{"compound": "low cristobalite (silicon(IV) oxide)", "method": "r2SCAN", "remark": "doubtful: it includes the strain energy of another functional's geometry", "ΔE relative to Cmcm [meV atom⁻¹]": -17.55}
{"compound": "calcium monosilicide (CaSi)", "space_group": "F-43m, No. 216", "method": "TPSS", "remark": "doubtful: it includes the strain energy of another functional's geometry", "ΔE relative to Cmcm [meV atom⁻¹]": 1343}
{"compound": "tetragonal strontium zirconium trioxide", "space_group": "I4/mcm, No. 140", "method": "vdW-DF", "ΔE relative to Cmcm [meV atom⁻¹]": 3.43}
{"compound": "cubic SrHfO3", "space_group": "Pm-3m", "method": "PBEsol", "ΔE relative to Cmcm [meV atom⁻¹]": 33.46}
{"compound": "cubic calcium titanium trioxide", "space_group": "Pm-3m, No. 221", "system": "optimized from a Cmmm geometry", "method": "r2SCAN", "ΔE relative to Cmcm [meV atom⁻¹]": 51.39}
{"compound": "ilmenite-type NaNbO3", "space_group": "R-3", "method": "MACE-MPA-0 (machine-learned potential)", "ΔE relative to Cmcm [meV atom⁻¹]": -19.72}
{"compound": "disilver sulfide (Ag2S)", "space_group": "P2_1/m, No. 11", "method": "PW91", "remark": "doubtful: it includes the strain energy of another functional's geometry", "ΔE relative to Cmcm [meV atom⁻¹]": 0.11}
{"compound": "perovskite CdVO3", "space_group": "Pnma", "method": "revTPSS", "remark": "doubtful: it includes the strain energy of another functional's geometry", "ΔE relative to Cmcm [meV atom⁻¹]": -29.45}
{"compound": "thallium monoiodide (TlI)", "space_group": "P6_3/mmc, No. 194", "method": "LDA", "ΔE relative to Cmcm [meV atom⁻¹]": 102.7}
{"compound": "T-phase silver metaniobate", "method": "MACE-MPA-0 (machine-learned potential)", "ΔE relative to Cmcm [meV atom⁻¹]": 4.15}
{"compound": "BC8 elemental silicon", "method": "LDA", "ΔE relative to Cmcm [meV atom⁻¹]": 23.50}
{"compound": "stannous sulfide (SnS)", "space_group": "F-43m, No. 216", "method": "PET-MAD-S 1.6 (machine-learned potential)", "ΔE relative to Cmcm [meV atom⁻¹]": 361.3}
{"compound": "magnesium dititanate (MgTi2O5)", "space_group": "Cmc2_1, No. 36", "method": "BLYP", "ΔE relative to Cmcm [meV atom⁻¹]": 23.68}
{"compound": "barium tungsten oxide (BaWO4)", "space_group": "I4_1/amd, No. 141", "method": "r2SCAN", "remark": "doubtful", "ΔE relative to Cmcm [meV atom⁻¹]": -50.34}
{"compound": "NaCuO2", "space_group": "Cmc21", "method": "r2SCAN", "ΔE relative to Cmcm [meV atom⁻¹]": 54.94}
{"compound": "cupric selenide (CuSe)", "space_group": "P4/nmm, No. 129", "method": "r2SCAN", "remark": "doubtful: it includes the strain energy of another functional's geometry", "ΔE relative to Cmcm [meV atom⁻¹]": 76.82}
{"compound": "rhombohedral lanthanum aluminium oxide", "space_group": "R-3c, No. 167", "method": "PBEsol", "ΔE relative to Cmcm [meV atom⁻¹]": -82.20}
{"compound": "rock-salt PbSe", "space_group": "Fm-3m", "system": "started as R3m", "method": "LDA (VWN)", "remark": "doubtful: it includes the strain energy of another functional's geometry", "ΔE relative to Cmcm [meV atom⁻¹]": -44.98}
{"compound": "α-caustic soda", "system": "initial space group P21/m", "method": "PBEsol", "ΔE relative to Cmcm [meV atom⁻¹]": 0.00}
{"compound": "germanium(II) sulfide (GeS)", "space_group": "P6_3/mmc, No. 194", "method": "MACE-MPA-0 (machine-learned potential)", "remark": "doubtful: it includes the strain energy of another functional's geometry", "ΔE relative to Cmcm [meV atom⁻¹]": 60.68}
{"compound": "C15 LaMg2", "space_group": "Fd-3m, No. 227", "method": "PET-MAD-S 1.6 (machine-learned potential)", "ΔE relative to Cmcm [meV atom⁻¹]": -126.4}
{"compound": "AuO2", "space_group": "P42/mnm", "method": "r2SCAN", "remark": "doubtful: it includes the strain energy of another functional's geometry", "ΔE relative to Cmcm [meV atom⁻¹]": -142.0}
{"compound": "ZrH4", "space_group": "C2/c, No. 15", "method": "r2SCAN", "remark": "doubtful: it includes the strain energy of another functional's geometry", "ΔE relative to Cmcm [meV atom⁻¹]": 778.7}
{"compound": "AlFeCo2", "space_group": "Fm-3m, No. 225", "method": "EAM (force field)", "ΔE relative to Cmcm [meV atom⁻¹]": 2.29}